DFT results

We ran PBEsol on the (10-10) surface plane of trigonal LaAu<sub>2</sub>AgAl<sub>2</sub> (P-3m1, trigonal) (11.5 Å thick) and found that its E<sub>vac</sub> − E<sub>F</sub> is 4.40 eV.
We ran r2SCAN on the (010) surface of Sr2Ni2As2N (C2/m) (7.9 Å film) and found that its average distance from each atom to its closest neighbor is 2.154 Å, its extent of the slab's atomic coordinates along the surface normal is 6.102 Å and its minimum nearest-neighbour distance is 1.712 Å.
When a Ca<sub>Rb</sub> center in triclinic RbICl (P-1, triclinic) (1/10 substitution) is calculated with PBEsol, the net spin magnetisation per cell is 1 μ_B and the maximum spin magnetic moment on a single atom is 0.400 μ_B.
When the (110) surface plane of tetragonal Mg<sub>4</sub>AgIn<sub>5</sub> (P4/mmm, tetragonal) (9.1 Å thick) is calculated with HSE03 (remark: doubtful: it includes the strain energy of another functional's geometry), the specific surface energy is 0.62 J/m².